Calculated properties

| Crystal | Symmetry | System | Method | Remark | Result | expt. |
|---|---|---|---|---|---|---|
| cubic CsRb3 | Fm-3m | barium at the cesium position, 1 in every 8 substituted | vdW-DF2 | - | density of states within about 0.4 eV of the Fermi level 0.796 states/eV per atom | - |
| monoclinic PdTaNbS6 | Cm | two-dimensional structure, N = 2 layers | PBE+D3(BJ) | - | work function 5.5 eV | - |
| orthorhombic Ge2NI | Pmn2_1 | - | rev-vdW-DF2 | - | lowest optical phonon at the zone centre (negative if imaginary) -37.91 cm⁻¹ | - |
| Mg6S3Te2Se | P31m | - | CHGNet 0.3.0 (machine-learned potential) | - | volume 27 Å³ per atom | - |
| (111)-oriented bcc Au surface | - | film thickness 13.1 Å | PBEsol | - | surface energy 1.2 J/m² | Au (Fm-3m): mean surface energy 1.39 J/m² (at the melting point) |
| hexagonal NbTiS4 | P-6m2 | neutral antisite niobium on the titanium sublattice, calculated in a cell of 24 atoms | GFN1-xTB (tight binding) | doubtful: it relaxed to a cell whose proportions differ from the given one's by over 8% | density of states within about 0.4 eV of the Fermi level 0.913 states/eV per atom | - |
| trigonal Ti2ZrCN2 | P3m1 | boron at the nitrogen position (next to 6 Ti), 25% B doping | rSCAN | - | density of states within about 0.4 eV of the Fermi level 0.301 states/eV per atom | - |
| tetragonal AlB2N3 | I-4m2 | - | LAK | - | calculated band gap 4.2 eV | - |
| (001)-oriented bcc In surface | - | film thickness 5.6 Å | PBE | doubtful: it includes the strain energy of another functional's geometry | surface energy 0.4 J/m² | In (phase not stated): mean surface energy 0.674 J/m² (high temperature, printed temperature unit doubtful) |
| SnZnSe2 | R3m | sheet, 4 layers | PBE+D3(BJ) | - | cleavage energy 0.5 J/m² | - |
| monoclinic Sr4CuCoN4 | C2/m | - | MACE-MPA-0 (machine-learned potential) | - | bulk modulus 62 GPa | - |
| trigonal HfTa2C3 | P-3m1 | - | PET-MAD-S 1.6 (machine-learned potential) | - | volume 12 Å³ per atom | - |